First-principles data

| crystal | space group | system | theory | result | expt. |
|---|---|---|---|---|---|
| rhombohedral CdSnF6 | R-3 | Ga_Cd defect, 1 in 4 | PBE+D3(BJ) | computed largest energy gap near the Fermi level 3.285 eV; computed energy separation between the highest filled and lowest empty states 0.000 eV | - |
| MgO | Fm-3m | Sb substituting for Mg, 1 in 27 | r²SCAN | computed largest energy gap near the Fermi level 3.434 eV; computed energy separation between the highest filled and lowest empty states 0.000 eV | undoped MgO (Fm-3m): band gap = 7.83 eV |
| HfTi2VO8 | P2/m | - | r²SCAN | computed largest energy gap near the Fermi level 0.752 eV; computed energy separation between the highest filled and lowest empty states 0.324 eV | - |
| hexagonal H4NF | P6_3mc | O_F defect, 12.5% O | HSE06+D3(BJ) | computed largest energy gap near the Fermi level 3.537 eV; computed energy separation between the highest filled and lowest empty states 3.151 eV; total spin magnetic moment of the cell 1 μ_B; maximum atom-resolved spin moment 0.671 μ_B | - |